Computed values

Rh substituting for Cu (next to 8 Cu) in beta1-Cu3Al in Fm-3m (1 in 24) was studied in DFT-PBEsol, where its density of states within about 0.4 eV of the Fermi energy equals 0.267 states/eV per atom.
Within DFT-PBEsol, Al at the Ga position in La₃Ga₄Cl in I4/mcm (1 out of 16) is found to have a density of states within about 0.4 eV of the Fermi energy of 0.418 states/eV per atom.
Within rev-vdW-DF2, Pd₂AgSe₄ in I4₁/amd is found to have a density of states within about 0.4 eV of the Fermi energy of 0.470 states/eV per atom.
Within HISS, a neutral Ti antisite on the Au site in Ti₆PtAu in Pm3̄ (32-site supercell) is found to have a density of states within about 0.4 eV of the Fermi energy of 0.764 states/eV per atom.
Ti2ZrS3Se3 in R3 was studied in DFT (LDA), where its density of states within about 0.4 eV of the Fermi energy equals 0.292 states/eV per atom.
Within v2-sregTM, ScFe₅Ga₇ in Cm is found to have a density of states within about 0.4 eV of the Fermi energy of 0.525 states/eV per atom, a spin polarization around the Fermi energy of -14.29 % and a largest atomic spin magnetic moment of 2.400 Bohr magnetons.
SrRh₆Ge₃Si in P6̄m2 was studied in MS1, where its density of states within about 0.4 eV of the Fermi energy equals 0.390 states/eV per atom.
Within DFT-PBEsol, Mn substituting for Co in Co2Al3 in I4/mmm (1 in 10) is found to have a density of states within about 0.4 eV of the Fermi energy of 0.494 states/eV per atom, a spin polarization around the Fermi energy of 7.97 %, a net spin magnetisation per cell of 3.444 Bohr magnetons and a largest atomic spin magnetic moment of 0.513 Bohr magnetons.